DFT results

Formula  System  Functional  Remark  Energy difference ΔE relative to the rutile structure [meV per formula unit]
Hf-doped anatase TiO2 (5 Hf replacing Ti per 8 f.u.)  one quasi-random cell, stress-free  HSE06 on r2SCAN+rVV10 geometries  the same calculation in r2SCAN+rVV10 missed its lab check; these methods wrongly put other TiO2 phases below rutile  -81.6
anatase-type TiO2 containing 2 interstitial H and 2 Ti-site In for every 8 formula units  lowest arrangement found, stress-free  HSE06 on r2SCAN+rVV10 geometries  the same calculation in r2SCAN+rVV10 missed its lab check; these methods wrongly put other TiO2 phases below rutile  5.3
α-PbO2-type TiO2 with 4 Al for Ti and 2 O vacancies in 16 formula units  lowest arrangement found, stress-free  DFT-LDA  the same calculation in r2SCAN+rVV10 missed its lab check; these methods wrongly put other TiO2 phases below rutile; the α-PbO2-type cell's phonons weren't tested  40.6
anatase cell of 8 TiO2 units with 1 Pb and 2 Ta occupying Ti positions  lowest arrangement found, stress-free  DFT (PBEsol)  the same calculation in r2SCAN+rVV10 missed its lab check; these methods wrongly put other TiO2 phases below rutile  -122.5
brookite TiO2:Gd (2 Gd_Ti + 1 V_O per 16 f.u.)  lowest arrangement found, stress-free  DFT-LDA  the same calculation in r2SCAN+rVV10 missed its lab check; the rutile cell is partly reconstructed; the rutile cell can't hold a distortion that may lower it; the brookite cell is partly reconstructed; these methods wrongly put other TiO2 phases below rutile; the brookite cell's phonons weren't tested  -41.0
brookite TiO2 with 1 Zn for Ti and 1 O vacancy in 16 formula units  lowest arrangement found, stress-free  DFT (PBEsol)  the same calculation in r2SCAN+rVV10 missed its lab check; these methods wrongly put other TiO2 phases below rutile; the brookite cell's phonons weren't tested  -28.7
Sc/Cl co-substituted anatase TiO2 with 2 Sc on the Ti sublattice and 2 Cl on the O sublattice per 8 f.u.  lowest arrangement found, stress-free  r2SCAN+rVV10  this method missed its lab check; these methods wrongly put other TiO2 phases below rutile  45.7
brookite TiO2:Dy (2 Dy_Ti + 1 V_O per 8 f.u.)  lowest arrangement found, stress-free  HSE06 on r2SCAN+rVV10 geometries  the same calculation in r2SCAN+rVV10 missed its lab check; the brookite cell is probably only metastable; the brookite cell is partly reconstructed; these methods wrongly put other TiO2 phases below rutile; the brookite cell's phonons weren't tested  -157.2